With r²SCAN, we obtain for Sr2AgZn3Sn4 (space group P-4m2) a wavelength (dip in reflectance) of 580 nm and a reflectance (dip in reflectance) of 49 %.

With r²SCAN, we obtain for SrRhIrGe2 (space group P4/nmm) a plasma frequency of 3.61 eV, a rms Fermi velocity of 4.49 ×10⁵ m/s, a resistivity times mean free path of 18.8 ×10⁻¹⁶ Ω m², a lowest plasma frequency of 1.72 eV, a highest plasma frequency of 4.25 eV and a resistivity times mean free path along best axis of 13.9 ×10⁻¹⁶ Ω m².

With r²SCAN, we obtain for TiCrB4 (space group P6/mmm) a computed band gap of 0.00 eV.

Calculations on HfMnCo2 (space group P4/mmm) with r²SCAN yield a site moments (Hf) of -0.31 μB, a site moments (Mn) of 3.51 μB and a site moments (Co) of 1.22 μB.